Computed values

When the initial uptake of RuO4 with no inhibitor on clean tungsten (110) versus OH-terminated amorphous SiO$_2$ (4.1 OH/nm²) (precursor pressure of 10 Pa) is calculated with transition-state theory on rev-vdW-DF2//r2SCAN+rVV10 (no better than guessing on published processes) (remark: this method missed its lab check on sticking probabilities; first steps on ideal surfaces, not a film's selectivity; one patch of a glass that a learned potential made; the limits are for a further step that takes 1 s or no time; the slab has a lower form; this approach missed its lab check on selectivity; uptake on W(110) may be too high), the lower bound on the base-10 logarithm of the uptake rate on W(110) relative to SiO$_2$ at 150 °C is 12.2, the lower bound on the base-10 logarithm of the uptake rate on W(110) relative to SiO$_2$ at 250 °C is 10.7, the lower bound on the base-10 logarithm of the uptake rate on W(110) relative to SiO$_2$ at 350 °C is 9.6, the upper limit of log10 of the uptake rate on W(110) over that on SiO$_2$ at 150 °C is 24.7, the upper limit of log10 of the uptake rate on W(110) over that on SiO$_2$ at 250 °C is 23.1 and the upper limit of log10 of the uptake rate on W(110) over that on SiO$_2$ at 350 °C is 21.9.
We ran r2SCAN+rVV10 on the etch step (*O)2SiCl2 + Cl2(g) → (*O)SiCl3 + *OCl (Cl2 breaking the Si-O back bond) on hydroxylated α-quartz SiO$_2$(0001) (9.7 geminal silanols/nm²) (1.44 nm² surface cell) (remark: this method missed its lab check on barriers; a lower path may exist) and found that its E(TS) − E(adsorbed reactants) is 2.63 eV, its ΔE$_{TS}$ vs. isolated reactants is 2.32 eV, its reverse activation barrier is 0.26 eV and its ΔE‡_overall (maximum of E$_j$ − E$_i$ with state j after state i) is 2.63 eV.